Computed values

At the GGA-PBEsol level, the (21-30) surface of ZrTiVMn3 (P63mc) (no spin) shows a work function of 4.1 eV.